Computed values

DFT-PBEsol gives Fe substituting for Mn in MnN2O6 (Pa-3) (1 in 4) a total spin moment ms of the cell of 19 Bohr magnetons and a maximum atom-resolved spin moment of 4.481 Bohr magnetons. DFT-PBE predicts that the orthorhombic TaNbAsP(100) surface (Imm2) (film 5.1 angstroms in thickness) has an average nearest-neighbor distance ⟨dNN⟩ of 2.494 Å, a slab thickness between the outermost nuclei of 3.706 Å and a shortest interatomic distance d_min of 2.360 Å. DFT-HSE06 gives rhombohedral ScZnGaO4 (R3m) a computed energy gap of 3.4 eV. DFT-PBE gives GaSb a V/N of 30 Å³/atom. When ZrAg (P4/nmm) is measured, a = 3.471, c = 6.603 Å (B11). DFT-r2SCAN gives gamma-CuTi-type ZrAg a lattice parameter a of 3.479 Å, a cell parameter along the c axis of 6.613 Å, a density of 8.260 g/cc, an average nearest-neighbor distance ⟨dNN⟩ of 2.908 Å and a shortest interatomic distance d_min of 2.878 Å. optB88-vdW gives monoclinic Sc3In2GaN6 (C2/m) (remark: doubtful: it includes the strain energy of another functional's geometry) an energy relative to the composition-weighted average of ScInN2 and ScGaN2 in their R-3m forms of 19.48 meV atom⁻¹. optB86b-vdW gives an ultrathin sheet of monoclinic AsPTe3 (C2/m) (1-layer) an EA of 4.2 eV. DFT-HSE06 predicts that the cubic SiS2(001) surface (Pa-3) (film 8.5 angstroms in thickness) (remark: doubtful: the cells may differ in a second way, such as a distortion that only some of them made, so their differences needn't come from the stated change) has an EA of 3.4 eV. DFT-PBE predicts that the tetragonal FeCu3(110) surface (P4/mmm) (film 5.4 angstroms in thickness) has an average nearest-neighbor distance ⟨dNN⟩ of 2.507 Å, a slab thickness between the outermost nuclei of 3.610 Å and a shortest interatomic distance d_min of 2.440 Å. PET-OMAD-S (machine-learned potential) predicts that the neutral Mo vacancy in hexagonal TaW2Mo2N5 (P-6m2) (40 atoms per supercell, pure elements as reference) has an energy of formation of -0.6 eV. DFT-r2SCAN predicts that the neutral Hf vacancy (next to 2 C and 4 N) in orthorhombic Hf4CN3 (Cmmm) (32 atoms per supercell, pure elements as reference) (remark: doubtful: it includes the strain energy of another functional's geometry) has an energy of formation of 3.5 eV. In the lab, Si3N4 (phase not stated) shows a mean surface energy of 1.8 J/m² (powder, clean, not oxidised). DFT-PBE predicts that the (0001) surface of beta-Si3N4 (P63/m) (4.4 Å film) has a surface energy σ of 2.8 J/m². DFT-PBEsol gives the rhombohedral LiAuF6(10-10) surface (R-3) (film 4.3 angstroms in thickness) an E_vac − E_VBM of 7.9 eV. rev-vdW-DF2 gives a sheet of Sb2Se2Te (R3m) (2 layers) (remark: doubtful) an E_vac − E_VBM of 5.7 eV. DFT-PBE predicts that the lonsdaleite Ge(10-10) surface (slab thickness 6.9 Å, H-passivated) has an E_vac − E_VBM of 4.0 eV. PET-MAD-S 1.6 (machine-learned potential) gives the (10-10) surface of Pd2Si (P-62m) (5.6 Å film) a surface energy σ of 1.6 J/m². DFT-PBEsol predicts that Cd substituting for Mg in Ca2Mg3In (R-3m) (1 in 12) has a lattice parameter a of 6.023 Å, a cell parameter along the c axis of 15.07 Å, an average of the 6 shortest interatomic distances from the doping site of 3.009 Å and a volume change per atom of -0.938 %. DFT-PBE gives the (110) surface of HfW (Pm-3m) (9.3 Å film) an E_vac − EF of 4.4 eV. DFT-PBE gives substitutional W on the Hf site (site 1 of 2) in rhombohedral Hf4ZrC5 (R-3m) (8.33% W doping) a lattice parameter a of 3.278 Å, a cell parameter along the c axis of 40.15 Å, an average of the 6 shortest interatomic distances from the doping site of 2.245 Å and a volume change per atom of -1.512 %. DFT-PBE predicts that an ultrathin sheet of trigonal PtAsBr (P3m1) (4L) (remark: doubtful: the smearing may have much effect on the result) has an EA of 5.2 eV. Stillinger-Weber (force field) gives the trigonal Cd3S2Se(11-20) surface (P3m1) (film 8.5 angstroms in thickness) a surface energy σ of 0.9 J/m². PBE+D3(BJ) gives a sheet of WMoSe4 (Pmma) (3 layers) an EA of 4.0 eV. DFT-PBEsol predicts that the neutral Al vacancy (next to 8 Rh) in tetragonal IrRh4Al5 (P4/m) (30 atoms/cell) has a mean outward displacement of first-shell atoms from the defect site of -0.002 Å and a largest displacement of a host atom of 0.063 Å. SevenNet-l3i5 (machine-learned potential) predicts that the B20 NiSi(001) surface (P213) (film 4.5 angstroms in thickness) has a surface energy σ of 0.9 J/m². DFT-PBE gives substitutional Ge on the Al site in tetragonal TlAlF4 (I4/mcm) (on 1 of 4 sublattice sites) a lattice parameter a of 5.301 Å, a cell parameter along the c axis of 13.16 Å, an average of the 6 shortest interatomic distances from the doping site of 1.995 Å and a volume change per atom of 5.734 %. DFT-PBE gives In substituting for Mg in Mg3ZnS4 (Pm-3m) (16.7% In) a lattice parameter a of 5.258 Å, an average of the 6 shortest interatomic distances from the doping site of 2.674 Å and a volume change per atom of 3.669 %. DFT-PBE gives the (010) surface of TaTiO4 (Cmmm) (3.4 Å film) a surface energy σ of 0.8 J/m². DFT-PBEsol gives the rhombohedral TaCu(10-10) surface (R-3m) (film 4.0 angstroms in thickness) a DOS near EF (about ±0.2 eV) of 0.899 states/eV per atom. DFT-r2SCAN gives substitutional vanadium on the Ta site in trigonal TaSiC2 (P3m1) (on 1 of 9 sublattice sites) a lattice parameter a of 3.199 Å, a cell parameter along the c axis of 5.493 Å, an average of the 4 shortest interatomic distances from the doping site of 1.992 Å and a volume change per atom of -1.243 %. DFT-PBE predicts that trigonal AgCuI2 (P3m1) (remark: doubtful: it includes the strain energy of another functional's geometry) has a heat of formation of -0.2 eV/atom. MACE-MPA-0 (machine-learned potential) gives a neutral Te-on-Ag antisite defect in rhombohedral BiAgSeTe (R3m) (28 atoms per supercell, pure elements as reference) an energy of formation of 0.8 eV. DFT-r2SCAN predicts that NaAg3I4 (P-43m) (remark: doubtful: it includes the strain energy of another functional's geometry) has an energy relative to the composition-weighted average of AgI and NaI in their F-43m forms of 6.479 meV atom⁻¹.